DFT results

At the PBEsol ΔSCF on r²SCAN geometries level, O on the As site in CuAu-I ordered In0.5Ga0.5As (space group P-4m2, no. 115) (In and Ga in alternate (001) planes (the real alloy is mostly random), charge +1, atom: In with 1 O at 2.22 Å and 3 As at 2.62 to 2.68 Å, 2.2 Å from the defect) (remark: such values missed their lab check, which had only other elements; one k-point can split like atoms by about 0.3 eV) shows a binding-energy shift of the In 3d photoemission peak from its position in the defect-free material of 0.46 eV.
According to LAK ΔSCF on r²SCAN geometries, an In atom (neighbours O at 2.12, 2.17, 2.19 and 2.22 Å; H at 1.83 Å; nearest metal In at 3.13 Å; 1.83 Å from the defect) at an O vacancy holding one H (charge +1; as H on metal; the missing O was bonded to 3 In; nearest metals In at 2.1 Å, In at 2.3 Å, In at 3.1 Å, In at 3.7 Å and In at 3.9 Å) in amorphous In2O3 (remark: not checked against measurements; a learned potential made the glass; includes a lasting rearrangement of the glass; without the cell's charged background, about 0.2 eV higher per unit of positive charge) has an In 3d core-level binding energy shift relative to the In average in the defect-free film of 0.55 eV.
According to HSE06 ΔSCF on r²SCAN geometries, an In atom (with a share of the trapped electrons; neighbours O at 2.09, 2.13, 2.21 and 2.22 Å; nearest metal In at 2.84 Å; 2.54 Å from the defect) at interstitial H (charge -1; as a hydroxyl; nearest metals Ga at 2.4 Å, In at 2.5 Å, In at 2.6 Å, Zn at 2.7 Å and In at 3.0 Å) in amorphous In-Ga-Zn oxide (In:Ga:Zn = 2:1:1) (remark: not checked against measurements; a learned potential made the glass; it may ionize in a larger cell; metals trap two of the electrons, and in HSE06 such forms are almost never as stable as charge +1; without the cell's charged background, about 0.2 eV higher per unit of positive charge) has an In 3d core-level binding energy shift relative to the In average in the defect-free film of -0.18 eV.
At the HSE06 ΔSCF on r²SCAN geometries level, an In atom (with a share of the trapped electrons; neighbours O at 2.16, 2.19 and 2.25 Å; nearest metal In at 3.01 Å; 1.9 Å from the defect) at an O vacancy (charge 0; the missing O was bonded to 3 In; nearest metals In at 1.9 Å, In at 2.5 Å, In at 2.5 Å, In at 3.1 Å and In at 3.3 Å) in amorphous indium-zinc oxide (5:1 In:Zn) (remark: not checked against measurements; a learned potential made the glass; it may ionize in a larger cell) shows an In 3d core-level binding energy shift relative to the In average in the defect-free film of -0.41 eV.
According to HSE06 ΔSCF on r²SCAN geometries, an In atom (neighbours O at 2.08, 2.11, 2.13 and 2.48 Å; H at 1.85 Å; nearest metal Ga at 3.03 Å; 1.85 Å from the defect) at an O vacancy holding one H (charge -1; as H on metal; the missing O was bonded to 2 In and 1 Ga; nearest metals Ga at 1.6 Å, In at 2.1 Å, In at 2.7 Å, Ga at 3.5 Å and Ga at 3.6 Å) in amorphous InGaZnO4 (cooled at 270 K/ps) (remark: not checked against measurements; a learned potential made the glass; it may ionize in a larger cell; metals trap two of the electrons, and in HSE06 such forms are almost never as stable as charge +1; without the cell's charged background, about 0.2 eV higher per unit of positive charge) has an In 3d core-level binding energy shift relative to the In average in the defect-free film of -0.05 eV.
According to HSE06 ΔSCF on r²SCAN geometries, a complex of Mg on the Zn site and In on the Zn site in zincite (zinc monoxide) (charge +1, atom: In with 4 O at 2.06 to 2.07 Å, part of the defect) (remark: such values missed their lab check, which had only other elements) has an In 3d BE shift referenced to the indium-on-zinc defect with charge +1 of 0.00 eV.
According to LAK ΔSCF on r²SCAN geometries, a metal with a share of the trapped electrons at interstitial H (charge -1; with two electrons trapped on metals) in amorphous oxide with a metal composition of In:Ga:Zn = 3:1:1 (remark: not checked against measurements; a learned potential made the glass; without the cell's charged background, about 0.2 eV higher per unit of positive charge; most sites may ionize in a larger cell; most sites include a lasting rearrangement of the glass; most sites are probably less stable than at charge +1) has a mean shift in In 3d core-electron binding energy (ΔCEBE) across 17 sites where the atom is indium, measured from that element's average in the defect-free film of -0.46 eV, a min. ΔBE(In 3d) (17 In sites, vs. mean In BE of the defect-free film) of -1.00 eV, a highest indium 3d binding-energy shift among the 17 sites occupied by indium, with that element's mean in the defect-free film taken as zero of -0.01 eV, a site-averaged In 3d CLS in 3-fold oxygen coordination (4 sites, site BE minus mean In BE in the defect-free film) of -0.44 eV, a site-averaged In 3d CLS in 4-fold oxygen coordination (8 sites, site BE minus mean In BE in the defect-free film) of -0.50 eV and a site-averaged In 3d CLS in 5-fold oxygen coordination (5 sites, site BE minus mean In BE in the defect-free film) of -0.41 eV.
At the HSE06 ΔSCF on r²SCAN geometries level, an In atom (with a share of the trapped electrons; neighbours O at 2.13, 2.24 and 2.26 Å; nearest metal Zn at 2.66 Å; 2.48 Å from the defect) at interstitial H (charge -1; as a hydroxyl; nearest metals Zn at 2.4 Å, Zn at 2.4 Å, In at 2.5 Å, In at 2.6 Å and Zn at 3.4 Å) in amorphous indium-zinc oxide (1:3 In:Zn) (remark: not checked against measurements; a learned potential made the glass; it may ionize in a larger cell; metals trap two of the electrons, and in HSE06 such forms are almost never as stable as charge +1; without the cell's charged background, about 0.2 eV higher per unit of positive charge) shows an In 3d core-level binding energy shift relative to the In average in the defect-free film of -0.71 eV.
At the r²SCAN ΔSCF level, an In atom (neighbours O at 2.09, 2.10, 2.18, 2.27, 2.33 and 2.40 Å; nearest metal Zn at 3.08 Å) in amorphous In-Ga-Zn oxide (In:Ga:Zn = 5:1:3) (defect-free, quenched sample 4) (remark: not checked against measurements; a learned potential made the glass) shows an In 3d core-level binding energy shift relative to the In average in the defect-free film of -0.22 eV.
According to HSE06 ΔSCF, an In atom (bonded to 5 O at 2.08 to 2.18 Å; 2.6 Å from the defect's centre; 4.5 Å into the amorphous InGaZnO4 from the interface) at an O vacancy (charge 0; 5.2 Å into the amorphous InGaZnO4 from the interface) in a stack of amorphous HfO2 on amorphous InGaZnO4 (remark: atoms' shifts narrowly missed their lab check; one small model of the interface) has a change in the same atom's In 3d binding energy on introducing the defect of 0.25 eV.
At the HSE06 ΔSCF on r²SCAN geometries level, an In atom (neighbours O at 2.05, 2.14 and 2.15 Å; H at 1.80 and 2.18 Å; nearest metal Zn at 3.25 Å; 1.8 Å from the defect) at an O vacancy holding two H (charge 0; as two H on metals; the missing O was bonded to 2 In and 1 Ga; nearest metals In at 1.8 Å, Ga at 2.1 Å, In at 2.4 Å, Ga at 3.1 Å and Zn at 3.4 Å) in amorphous In-Ga-Zn oxide (In:Ga:Zn = 3:1:2) (remark: not checked against measurements; a learned potential made the glass; includes a lasting rearrangement of the glass) shows an In 3d core-level binding energy shift relative to the In average in the defect-free film of 0.18 eV.
According to LAK ΔSCF on r²SCAN geometries, an In atom (with a share of the trapped electrons; neighbours O at 2.09, 2.12 and 2.34 Å; nearest metal Zn at 2.95 Å; 3.65 Å from the defect) at interstitial H (charge -1; as a hydroxyl; nearest metals Zn at 2.7 Å, In at 2.7 Å, In at 2.8 Å, Zn at 2.8 Å and In at 3.0 Å) in amorphous indium-zinc oxide (1:1 In:Zn) (remark: not checked against measurements; a learned potential made the glass; it may ionize in a larger cell; metals trap two of the electrons, and in HSE06 such forms are almost never as stable as charge +1; includes a lasting rearrangement of the glass; without the cell's charged background, about 0.2 eV higher per unit of positive charge) has an In 3d core-level binding energy shift relative to the In average in the defect-free film of -0.09 eV.
According to PBEsol ΔSCF on HSE06 geometries, an In atom (bonded to 5 O at 2.04 to 2.23 Å; 2.4 Å from the defect's centre; 2.5 Å into the amorphous In3GaZn2O8 from the interface) at an O vacancy (charge +2; 1.6 Å into the amorphous In3GaZn2O8 from the interface) in a stack of non-crystalline HfO2 layer over a non-crystalline In3GaZn2O8 underlayer (remark: atoms' shifts narrowly missed their lab check; one small model of the interface; includes a wider rearrangement of the stack) has a change in the same atom's In 3d binding energy on introducing the defect of 0.59 eV, a ΔE_B^initial(In 3d) vs. the same atom without the defect of 0.64 eV and a screening part of the defect-induced In 3d core-level shift (same atom, with vs. without the defect) of -0.05 eV.
At the r²SCAN ΔSCF level, an In atom (with a share of the trapped electrons; neighbours O at 2.15, 2.21, 2.23, 2.24 and 2.30 Å; nearest metal In at 2.90 Å; 4.12 Å from the defect) at interstitial H (charge -1; as a hydroxyl; nearest metals In at 2.6 Å, In at 2.6 Å, In at 2.7 Å, Ga at 2.8 Å and In at 2.8 Å) in amorphous In-Ga-Zn oxide (In:Ga:Zn = 2:2:1) (remark: not checked against measurements; a learned potential made the glass; it may ionize in a larger cell; metals trap two of the electrons, and in HSE06 such forms are almost never as stable as charge +1; without the cell's charged background, about 0.2 eV higher per unit of positive charge) shows an In 3d core-level binding energy shift relative to the In average in the defect-free film of -0.54 eV.
At the LAK ΔSCF on r²SCAN geometries level, an In atom (neighbours O at 2.07, 2.08, 2.11, 2.12 and 2.25 Å; nearest metal Zn at 3.04 Å) in amorphous oxide with a metal composition of In:Ga:Zn = 4:2:3 (defect-free quenched configuration #4) (remark: not checked against measurements; a learned potential made the glass) shows an In 3d core-level binding energy shift relative to the In average in the defect-free film of -0.03 eV.
According to LAK ΔSCF on r²SCAN geometries, an In atom (neighbours O at 2.07, 2.10, 2.18, 2.24 and 2.26 Å; nearest metal Ga at 3.08 Å; 3.68 Å from the defect) at interstitial H (charge +1; as a hydroxyl; nearest metals Ga at 2.3 Å, Ga at 2.5 Å, In at 2.7 Å, In at 3.1 Å and In at 3.3 Å) in amorphous indium-gallium oxide (2:1 In:Ga) (remark: not checked against measurements; a learned potential made the glass; includes a lasting rearrangement of the glass; without the cell's charged background, about 0.2 eV higher per unit of positive charge) has an In 3d core-level binding energy shift relative to the In average in the defect-free film of 0.44 eV.